DFT results

* HfFe2CaO6 (R3, rhombohedral): DFT-PBEsol (remark: not the ground state) net magnetic moment 0.6 μB per atom